{"formula": "Ti2O3", "sg": "Immm", "xc": "r2SCAN+U shifted to the HSE06 gap", "theoretical absorption edge offset above Eg [eV]": 0.42, "direct absorption edge (α = 10 μm⁻¹) [eV]": 4.06, "optical absorption coefficient for vertical transitions at a wavelength of 589 nm [per μm]": 2.1, "photovoltaic efficiency limit of a 0.5 μm film from direct optical transitions [%]": 18.5}
{"formula": "Li3PdF6", "sg": "R-3", "xc": "r2SCAN shifted to the HSE06 gap", "theoretical absorption edge offset above Eg [eV]": 0.02, "direct absorption edge (α = 10 μm⁻¹) [eV]": 2.22, "optical absorption coefficient for vertical transitions at a wavelength of 589 nm [per μm]": 0.00, "photovoltaic efficiency limit of a 0.5 μm film from direct optical transitions [%]": 7.8}
{"formula": "RuBrCl5", "sg": "C2/c", "xc": "r2SCAN+rVV10 shifted to the HSE06 gap", "theoretical absorption edge offset above Eg [eV]": 0.02, "direct absorption edge (α = 10 μm⁻¹) [eV]": 2.07, "photovoltaic efficiency limit of a 0.5 μm film from direct optical transitions [%]": 24.0}
{"formula": "K2LiGaSb2", "sg": "Ibam", "xc": "r2SCAN+rVV10 shifted to the HSE06 gap", "theoretical absorption edge offset above Eg [eV]": 0.61, "direct absorption edge (α = 10 μm⁻¹) [eV]": 2.17, "optical absorption coefficient for vertical transitions at a wavelength of 589 nm [per μm]": 8.5, "photovoltaic efficiency limit of a 0.5 μm film from direct optical transitions [%]": 16.4}
{"formula": "Na2VAs2", "sg": "Ibam", "xc": "r2SCAN shifted to the HSE06 gap", "theoretical absorption edge offset above Eg [eV]": 0.00, "direct absorption edge (α = 10 μm⁻¹) [eV]": 0.98, "optical absorption coefficient for vertical transitions at a wavelength of 589 nm [per μm]": 3.5, "photovoltaic efficiency limit of a 0.5 μm film from direct optical transitions [%]": 30.0}
{"formula": "NaNb2PS10", "sg": "C2/c", "xc": "r2SCAN+rVV10 shifted to the HSE06 gap", "theoretical absorption edge offset above Eg [eV]": 0.03, "direct absorption edge (α = 10 μm⁻¹) [eV]": 3.17, "optical absorption coefficient for vertical transitions at a wavelength of 589 nm [per μm]": 0.00, "photovoltaic efficiency limit of a 0.5 μm film from direct optical transitions [%]": 11.1}
{"formula": "Na3Ta3WN8", "sg": "R-3m", "xc": "r2SCAN shifted to the HSE06 gap", "theoretical absorption edge offset above Eg [eV]": 0.18, "direct absorption edge (α = 10 μm⁻¹) [eV]": 2.23, "optical absorption coefficient for vertical transitions at a wavelength of 589 nm [per μm]": 2.2, "photovoltaic efficiency limit of a 0.5 μm film from direct optical transitions [%]": 19.2}
{"formula": "BiIn2Se4I", "sg": "Pnma", "xc": "r2SCAN shifted to the HSE06 gap + spin-orbit coupling", "theoretical absorption edge offset above Eg [eV]": 0.04, "direct absorption edge (α = 10 μm⁻¹) [eV]": 2.29, "optical absorption coefficient for vertical transitions at a wavelength of 589 nm [per μm]": 7.2, "photovoltaic efficiency limit of a 0.5 μm film from direct optical transitions [%]": 25.8}